Calculated properties

crystal	symmetry	case	theory	remark	Cd 3d core-level binding energy shift relative to substitutional Cd on the Ga site in charge state -1 [eV]	initial-state contribution to the Cd 3d core-level shift relative to substitutional Cd on the Ga site in charge state -1 [eV]	final-state relaxation contribution to the Cd 3d BE shift (reference: Cd on the Ga sublattice at charge -1) [eV]
zinc-blende GaP	F-43m	silicon–cadmium complex (SiGa–CdGa), charge 0, atom: Cd with 4 P at 2.49 to 2.53 Å, part of the defect	r2SCAN ΔSCF	such values missed their lab check, which had only other elements; one k-point can split like atoms by about 0.3 eV	0.35	0.35	0.00